Calculated properties

Bi3 Ge1 Sb1 Te7 (space group P3m1)
functional: rev-vdW-DF2
V/N: 32.9 Å3/atom

europium zinc silicide Eu4Zn3Si5 (space group P-6m2)
functional: PBE+U
maximum local spin moment: 6.720 μ_B

Sc4InN5 (space group C2/m)
functional: DFT (PBEsol)
V/N: 11.4 Å3/atom

TaNbC2 (space group P-6m2), on the lattice of TaNbN2
functional: DFT (PBEsol)
average nearest-neighbor distance ⟨d_NN⟩: 2.194 Å
average of the 6 shortest interatomic distances from the C site: 2.195 Å

barium zirconium titanium oxide Ba3ZrTi2O9 (space group Amm2), under uniaxial strain of -3% in the [100] direction
functional: DFT (PBE)
remark: doubtful
orientationally averaged effective hole mass (harmonic average): 1.605 m0

Mn3Zn5O8 (space group Cm)
functional: DFT (r2SCAN)
maximum local spin moment: 4.430 μ_B

intermetallic Co2PtNi (space group Cmmm)
functional: EAM (force field)
minimum optical phonon frequency ω_min at the Γ point (imaginary modes negative): 98.76 1/cm

D022 tantalum trialuminide, +2% uniaxial deformation along [001], cell otherwise fixed
functional: PET-OMat-S (machine-learned potential)
strain-induced change in total energy: 4.997 meV atom⁻¹
stress along the uniaxial loading direction (positive for tension): 4.783 GPa

fersmite (calcium metaniobate), (001) biaxial strain, ε = -0.75%
functional: DFT (PBE)
calculated direct band gap: 3.751 eV

Al2GaP3 (space group Imm2)
functional: DFT (PBEsol)
V/N: 20.4 Å3/atom

ScGaN2 (space group P-4m2), +4.5% uniaxial strain along [100]
functional: PET-OMat-S (machine-learned potential)
V/N: 13.5 Å3/atom

LiSbO2 (space group Pmma), +2% biaxial strain in the (001) plane
functional: DFT (PBE)
V/N: 14.5 Å3/atom

CdHgSTe (space group P3m1), -1% biaxial strain in the (0001) plane
functional: PW91
strain-induced change in total energy: 1.375 meV atom⁻¹
mean biaxial stress (tension positive): -0.716 GPa

SrCaSn2O6 (space group P4/mmm)
functional: rigid-ion Morse (force field)
C44: 83.06 GPa

ZrTi2N3 (space group I4/mmm), +2% biaxial strain in the (001) plane, other dimensions held
functional: PET-MAD-S 1.6 (machine-learned potential)
minimum optical phonon frequency ω_min at the Γ point (imaginary modes negative): 158.6 1/cm

Mg2SnO4 (space group Pbam)
functional: MACE-MPA-0 (machine-learned potential)
V/N: 11.5 Å3/atom

Ga5PAs4 (space group R3m), +1% biaxial strain in the (0001) plane
functional: PBE+D3(BJ)
conduction-band effective mass: 0.04 m0

cadmium indium aluminum oxide CdInAlO4 (space group R3m), under uniaxial strain of -2% in the [11-20] direction
functional: PBEsol+D3
remark: doubtful: the differences between the cells may be largely numerical noise or rounding
conduction-band effective mass: 0.22 m0

Mo1 S1 Se3 W1 (space group P3m1), under uniaxial strain of -3% in the [0001] direction
functional: GLLB-SC
conduction-band effective mass: 0.70 m0

LiZn2InTe4 (space group I-42m), at 0.5 GPa
functional: DFT (r2SCAN)
orientationally averaged effective hole mass (harmonic average): 0.299 m0

W2S3Se (space group P3m1), +3% uniaxial strain along [11-20]
functional: GFN1-xTB (tight binding)
conduction-band effective mass: 0.57 m0

antifluorite diberyllium carbide, (110) biaxial strain, ε = +0.8%
functional: DFT (PBEsol)
calculated E_g: 1.00 eV

gold manganese silicide AuMnSi (space group F-43m)
functional: PET-OMat-S (machine-learned potential)
enthalpy of formation: 0.05 eV/atom

manganese calcium sulfide MnCa4S5 (space group P-6m2)
functional: SevenNet-l3i5 (machine-learned potential)
V/N: 26.9 Å3/atom